DFT results

Task: estimate the AMSET without the carriers' screening of phonons (r²SCAN's bands fitted to HSE06's, with spin-orbit coupling) result for tetradymite-type Bi2TeSe2.
Answer: Seebeck coefficient calculated with AMSET at 300 K and a hole concentration of 10¹⁹ cm⁻³ 307 uV/K, Fröhlich scattering rate for holes in the pristine material at 300 K 83.6 per ps, POP share of the total hole scattering rate at 300 K (pure crystal) 87 % and p-type conductivity at p = 10¹⁹ cm⁻³ and 300 K (AMSET) 71 S/cm

Q: What does AMSET in r²SCAN give for AlS (P63/mmc) (temperature: 300, carriers: holes, doping: 19)?
A: The Seebeck coefficient calculated with AMSET at 300 K and a hole concentration of 10¹⁹ cm⁻³ is 401 uV/K.

Task: estimate the AMSET in r²SCAN with spin-orbit coupling result for SnS (Pnma, #62) (temperature: 300, carriers: holes, doping: 19).
Answer: Seebeck coefficient calculated with AMSET at 300 K and a hole concentration of 10¹⁹ cm⁻³ 219 uV/K

Task: estimate the AMSET without the carriers' screening of phonons (r²SCAN's bands fitted to HSE06's, with spin-orbit coupling) result for CuCd2GaTe4 (I-4) (temperature: 300, bands: hse06, carriers: holes, doping: 19).
Answer: Seebeck coefficient calculated with AMSET at 300 K and a hole concentration of 10¹⁹ cm⁻³ 265 uV/K, peak thermoelectric power factor (PF) for holes calculated with AMSET at 300 K 10.8 μW/(cm K²), (S²σ)_max for hole doping along the highest-PF axis (AMSET, T = 300 K) 10.9 μW/(cm K²), ratio of the maximum p-type power factor along the best axis to the worst-axis power factor at the same carrier concentration (AMSET, 300 K) 1.0 and p-type zT_max at 300 K for an assumed κ_lat 0.26

Task: estimate the AMSET (r²SCAN's bands fitted to HSE06's, with spin-orbit coupling) result for 2H-CuScO2 (P63/mmc) (temperature: 300, bands: hse06, carriers: holes, doping: 19).
Answer: Seebeck coefficient calculated with AMSET at 300 K and a hole concentration of 10¹⁹ cm⁻³ 543 uV/K, peak thermoelectric power factor (PF) for holes calculated with AMSET at 300 K 59.0 μW/(cm K²), (S²σ)_max for hole doping along the highest-PF axis (AMSET, T = 300 K) 82.5 μW/(cm K²), ratio of the maximum p-type power factor along the best axis to the worst-axis power factor at the same carrier concentration (AMSET, 300 K) 6.6 and p-type zT_max at 300 K for an assumed κ_lat 0.98

Task: estimate the AMSET without the carriers' screening of phonons (r²SCAN's bands fitted to HSE06's, with spin-orbit coupling) result for Sb2TeSe2 (R-3m, #166).
Answer: Seebeck coefficient calculated with AMSET at 300 K and a hole concentration of 10¹⁹ cm⁻³ 220 uV/K, Fröhlich scattering rate for holes in the pristine material at 300 K 38.7 per ps, POP share of the total hole scattering rate at 300 K (pure crystal) 92 % and p-type conductivity at p = 10¹⁹ cm⁻³ and 300 K (AMSET) 163 S/cm

Task: estimate the AMSET (r²SCAN's bands fitted to HSE06's, with spin-orbit coupling) result for chalcopyrite BeGeP2 (temperature: 300, bands: hse06, carriers: holes, doping: 19).
Answer: Seebeck coefficient calculated with AMSET at 300 K and a hole concentration of 10¹⁹ cm⁻³ 308 uV/K, peak thermoelectric power factor (PF) for holes calculated with AMSET at 300 K 41.8 μW/(cm K²), (S²σ)_max for hole doping along the highest-PF axis (AMSET, T = 300 K) 43.0 μW/(cm K²), ratio of the maximum p-type power factor along the best axis to the worst-axis power factor at the same carrier concentration (AMSET, 300 K) 1.0 and p-type zT_max at 300 K for an assumed κ_lat 0.67

Task: estimate the AMSET without the carriers' screening of phonons (r²SCAN's bands fitted to HSE06's, with spin-orbit coupling) result for MgIn2GeN4 (Pmn21) (temperature: 300, bands: hse06, carriers: holes, doping: 19).
Answer: Seebeck coefficient calculated with AMSET at 300 K and a hole concentration of 10¹⁹ cm⁻³ 380 uV/K, peak thermoelectric power factor (PF) for holes calculated with AMSET at 300 K 9.4 μW/(cm K²), (S²σ)_max for hole doping along the highest-PF axis (AMSET, T = 300 K) 11.0 μW/(cm K²), ratio of the maximum p-type power factor along the best axis to the worst-axis power factor at the same carrier concentration (AMSET, 300 K) 1.5 and p-type zT_max at 300 K for an assumed κ_lat 0.23